rhombohedral Hf4N3 (R3m), dilute Y impurity by r2SCAN meta-GGA -> solution energy of Y -0.09 eV, E_sol(Y) at the solubility limit 0.52 eV, Y-induced volume change per dopant atom 5.3 Å³
MgSi (P21/m), dilute Y solute by r2SCAN meta-GGA -> solution energy of Y -1.78 eV, E_sol(Y) at the solubility limit 0.16 eV, Y-induced volume change per dopant atom 5.9 Å³
Hf3N (R-3c), dilute Y solute by r2SCAN meta-GGA -> solution energy of Y 0.88 eV, E_sol(Y) at the solubility limit 0.88 eV, Y-induced volume change per dopant atom 6.1 Å³